Calculated properties

formula  symmetry  system  theory  surface formation energy [J m-2]
ZnSiCS  R3m  (11-20) surface plane, t_film = 6.6 Å  PET-OMat-S (machine-learned potential)  0.8
GeSiO4  P21  (001) surface plane, t_film = 7.0 Å  PBEsol  1.6